First-principles data

Mn6OF11 (#5) by r²SCAN+U => effective density of states for holes at room temperature 1.4e+20 cm⁻³, VB1–VB2 splitting in the spin channel of the VBM 0.61 eV, energy distance to the opposite-spin VBM 0.70 eV
SrCuInSe3 (P21/m) by r²SCAN+rVV10 => Cu 3d orbital occupancy per atom 9.8, DOS-weighted average of E − E_VBM over occupied Cu 3d states -2.14 eV, In 5s orbital occupancy per atom 1.0, DOS-weighted average of E − E_VBM over occupied In 5s states -6.70 eV, In 5p orbital occupancy per atom 1.6, Se 4p orbital occupancy per atom 4.9